Simulation summary

BLYP predicts that TaFe2 (Fd-3m, No. 227) has a D(E) averaged from about 0.2 eV below to about 0.2 eV above E_F of 1.234 states/eV per atom, a spin polarization P close to the Fermi level of -29.88 % and a maximum local spin moment of 1.577 Bohr magnetons.

LDA predicts that Y8Pd (P-62m) has a D(E) averaged from about 0.2 eV below to about 0.2 eV above E_F of 1.282 states/eV per atom.

PBEsol predicts that Gd4PtHg2Ga (Pmmm, No. 47) (-1.5% uniaxial deformation along [010]) has a D(E) averaged from about 0.2 eV below to about 0.2 eV above E_F of 0.838 states/eV per atom, a spin polarization P close to the Fermi level of 1.17 %, a maximum local spin moment of 7.024 Bohr magnetons, an E(ε) − E(0) of 0.656 meV atom⁻¹ and an axial stress under uniaxial loading (tensile positive) of -0.723 GPa.

HSE06 predicts that Co3Pt2Al3 (R-3m, No. 166) has a D(E) averaged from about 0.2 eV below to about 0.2 eV above E_F of 0.351 states/eV per atom, a spin polarization P close to the Fermi level of -27.97 % and a maximum local spin moment of 2.112 Bohr magnetons.

r2SCAN+SOC predicts that ordered Ta0.4Nb0.6 (I4/mmm, No. 139) (in the Ta2Mo3 lattice) has a D(E) averaged from about 0.2 eV below to about 0.2 eV above E_F of 1.280 states/eV per atom.

v2-sregTM predicts that TiMoMn4 (F-43m, No. 216) (ε_biax = +1.6% in the (001) plane) (remark: doubtful: the average over energy may be far from the value at the Fermi level itself, and can even change the other way) has a D(E) averaged from about 0.2 eV below to about 0.2 eV above E_F of 1.510 states/eV per atom.

r2SCAN predicts that Fe2PdMn6 (C2/m, No. 12) (in the Fe2PdNi6 lattice) (remark: doubtful) has a D(E) averaged from about 0.2 eV below to about 0.2 eV above E_F of 0.732 states/eV per atom, a spin polarization P close to the Fermi level of -11.94 % and a maximum local spin moment of 3.279 Bohr magnetons.

mBEEF gives MnGa2Al6 (P-62m, No. 189) (remark: doubtful) a D(E) averaged from about 0.2 eV below to about 0.2 eV above E_F of 0.296 states/eV per atom.

LDA (VWN) predicts that RhAl2Cu2 (P4/m, No. 83) (ε_biax = -0.5% in the (001) plane) has a D(E) averaged from about 0.2 eV below to about 0.2 eV above E_F of 0.409 states/eV per atom.

r2SCAN predicts that Ta4Mo3Ir (Pmmm, No. 47) (ε_biax = +1.6% in the (001) plane) has a D(E) averaged from about 0.2 eV below to about 0.2 eV above E_F of 0.551 states/eV per atom, an E(ε) − E(0) of 9.646 meV atom⁻¹ and a direction-averaged in-plane stress σ_ip (positive for tension) of 5.565 GPa.

PBEsol predicts that NiRu (Pm-3m, No. 221) has a D(E) averaged from about 0.2 eV below to about 0.2 eV above E_F of 1.155 states/eV per atom and an average electron speed at the Fermi level of 4.197 10⁵ m/s.

BEEF-vdW gives Np (Pnma) a D(E) averaged from about 0.2 eV below to about 0.2 eV above E_F of 2.332 states/eV per atom.